Computed values

AlVW in P3m1, trigonal by MACE-MPA-0 (machine-learned potential) => modulus of rigidity (Hill average) 77.41 GPa, Young's modulus (Voigt–Reuss–Hill average) 207.7 GPa, elastic constant C11 347.5 GPa, elastic constant C12 159.6 GPa, elastic constant C13 141.9 GPa, elastic constant C33 379.5 GPa
BaSrMgB2O6 in Cm, monoclinic by PBEsol => modulus of rigidity (Hill average) 43.46 GPa, Young's modulus (Voigt–Reuss–Hill average) 113.2 GPa, Poisson's ratio from the Hill-averaged bulk and shear moduli 0.303, polycrystalline P-wave velocity 5.723 km/s, transverse wave speed cT in a polycrystalline solid 3.043 km/s
Cu2CdTiS4 in I-42m, tetragonal by N12 => modulus of rigidity (Hill average) 21.15 GPa, Young's modulus (Voigt–Reuss–Hill average) 58.10 GPa, elastic constant C11 96.78 GPa, elastic constant C12 68.58 GPa, elastic constant C13 66.49 GPa
PbGe3 in R3m, rhombohedral by PET-MAD-S 1.6 (machine-learned potential) => modulus of rigidity (Hill average) 25.40 GPa, Young's modulus (Voigt–Reuss–Hill average) 65.41 GPa, elastic constant C11 86.40 GPa, elastic constant C12 34.45 GPa, elastic constant C13 30.95 GPa, elastic constant C33 96.81 GPa
Au3Cu2Ag in C2/m, monoclinic by EAM (force field) => modulus of rigidity (Hill average) 37.17 GPa, Young's modulus (Voigt–Reuss–Hill average) 102.9 GPa, Γ-point frequency of the computational cell's topmost phonon branch 177.5 cm^-1, Poisson's ratio from the Hill-averaged bulk and shear moduli 0.384, polycrystalline P-wave velocity 3.634 km/s, transverse wave speed cT in a polycrystalline solid 1.579 km/s
Sn4Si3C in P3m1 by PET-OMAD-S (machine-learned potential) => modulus of rigidity (Hill average) 31.39 GPa, Young's modulus (Voigt–Reuss–Hill average) 81.43 GPa, elastic constant C11 108.7 GPa, elastic constant C12 44.67 GPa, elastic constant C13 38.87 GPa, elastic constant C33 142.3 GPa
Mg2HgZn2Te5 in R3m, rhombohedral by PET-OMAD-S (machine-learned potential) => modulus of rigidity (Hill average) 13.87 GPa, Young's modulus (Voigt–Reuss–Hill average) 37.32 GPa, elastic constant C11 61.86 GPa, elastic constant C12 30.58 GPa, elastic constant C13 26.68 GPa, elastic constant C33 71.15 GPa
Hg2Pb2AsP2Sb in C2 by PET-MAD-S 1.6 (machine-learned potential) => modulus of rigidity (Hill average) 15.65 GPa, Young's modulus (Voigt–Reuss–Hill average) 42.30 GPa, Poisson's ratio from the Hill-averaged bulk and shear moduli 0.352, polycrystalline P-wave velocity 3.026 km/s, transverse wave speed cT in a polycrystalline solid 1.447 km/s, Debye temperature (elastic) 156.2 K
Cs2ZnO2 in I4/mmm by PET-OMat-S (machine-learned potential) => modulus of rigidity (Hill average) 8.39 GPa, Young's modulus (Voigt–Reuss–Hill average) 22.08 GPa, elastic constant C11 24.47 GPa, elastic constant C12 12.52 GPa, elastic constant C13 16.60 GPa, elastic constant C33 53.99 GPa
Rb3AuBr2 in Immm, orthorhombic by PET-OMAD-S (machine-learned potential) => modulus of rigidity (Hill average) 6.67 GPa, Young's modulus (Voigt–Reuss–Hill average) 16.99 GPa, Poisson's ratio from the Hill-averaged bulk and shear moduli 0.274, polycrystalline P-wave velocity 2.258 km/s, transverse wave speed cT in a polycrystalline solid 1.260 km/s, Debye temperature (elastic) 121.7 K
Al2S2ClBr in Cm by rVV10 => modulus of rigidity (Hill average) 10.51 GPa, Young's modulus (Voigt–Reuss–Hill average) 26.60 GPa, Poisson's ratio from the Hill-averaged bulk and shear moduli 0.266
ZnNi2Cu3 in P6/mmm, hexagonal by PET-OMat-S (machine-learned potential) => modulus of rigidity (Hill average) 61.92 GPa, Young's modulus (Voigt–Reuss–Hill average) 161.3 GPa, elastic constant C11 223.7 GPa, elastic constant C12 104.3 GPa, elastic constant C13 75.39 GPa, elastic constant C33 266.2 GPa